CSi3 (P3m1); DFT-PBE; bulk modulus B: 108 GPa
Lu6GaAlC2 (P4/mmm); PET-OMat-S (machine-learned potential); bulk modulus B: 86 GPa
rutile CoF2; DFT-PBE; bulk modulus B: 104 GPa; vs measured: bulk modulus = 110.41 GPa (rutile, 298 K, adiabatic, Hill average from single-crystal elastic constants, ultrasonic pulse)
PdCo2Fe3 (P4/mmm); PET-OMat-S (machine-learned potential); bulk modulus B: 173 GPa
Al3Rh (R-3m); PET-OMat-S (machine-learned potential); bulk modulus B: 104 GPa
Ru2NbMo (P4/mmm); DFT-PBEsol; bulk modulus B: 277 GPa
VFe5Co4 (P4/mmm); PET-OMat-S (machine-learned potential); bulk modulus B: 174 GPa
Ru4GeSi3 (P21); SevenNet-l3i5 (machine-learned potential); bulk modulus B: 145 GPa
Co5Ir3 (Fmm2); SevenNet-0 (machine-learned potential); bulk modulus B: 240 GPa
rock-salt ZrN; DFT (LDA); bulk modulus B: 284 GPa; vs measured: bulk modulus = 248 GPa
ordered Mg0.6Cd0.4O (Immm); MACE-MPA-0 (machine-learned potential); bulk modulus B: 136 GPa
ZnCaMgO3 (P3m1); MACE-MPA-0 (machine-learned potential); bulk modulus B: 88 GPa